Calculated properties

Crystal  Symmetry  Theory  Bulk modulus B [GPa]
AlSi2C2N  P3m1  r²SCAN  220
Ba3 Nb4 O12  #229  r²SCAN  192
Nb2 S3  #162  r²SCAN  58
Ni1 O32 Sn2 Ti13  #71  r2SCAN+U  214